Task: estimate the DFT (PBE) result for O8 Sn3 W1 (P2).
Answer: average Sn-site bond length (7 nearest neighbors) 2.367 angstrom